Computed values

clean TiN(100) vs. a-SiO2 with 4.1 OH/nm², initial uptake of bis(cyclopentadienyl)ruthenium after the inhibitor butanethiol (100 Pa; a layer with a one-molecule gap in each cell wherever it stays), partial pressure of the precursor: 10 Pa | transition-state theory on r2SCAN+rVV10 (no better than guessing on published processes) (remark: this method missed its lab check on sticking probabilities; first steps on ideal surfaces, not a film's selectivity; one patch of a glass that a learned potential made; the limits are for a further step that takes 1 s or no time; the slab has a lower form; this approach missed its lab check on selectivity; uptake on TiN(100) may be too low) | log₁₀ of uptake rate on TiN(100) over SiO2 (lower limit, 150 °C): -25.9 | log₁₀ of uptake rate on TiN(100) over SiO2 (lower limit, 250 °C): -23.0 | log₁₀ of uptake rate on TiN(100) over SiO2 (lower limit, 350 °C): -19.9 | upper bound on log10(r_TiN(100)/r_SiO2) at 150 °C: -23.3 | upper bound on log10(r_TiN(100)/r_SiO2) at 250 °C: -19.6 | upper bound on log10(r_TiN(100)/r_SiO2) at 350 °C: -17.1